Simulation summary

DFT (r2SCAN) run on V5Zn (space group Cmmm) finished: bulk resistivity times mean free path along the axis where the product is largest = 24.2 ×10⁻¹⁶ Ω m²
DFT (r2SCAN) run on Rh2SbSnSr (space group P4/nmm) finished: bulk resistivity times mean free path along the axis where the product is largest = 34.5 ×10⁻¹⁶ Ω m²
DFT (r2SCAN) run on CuY3 (space group Cmcm) finished: bulk resistivity times mean free path along the axis where the product is largest = 72.7 ×10⁻¹⁶ Ω m²
DFT (r2SCAN) run on Au8Pd3 (space group C2/m) finished: bulk resistivity times mean free path along the axis where the product is largest = 14.9 ×10⁻¹⁶ Ω m²